First-principles data

Within r2SCAN+rVV10, CaAuBi [F-43m] is found to have a formation energy of -0.8 eV/atom.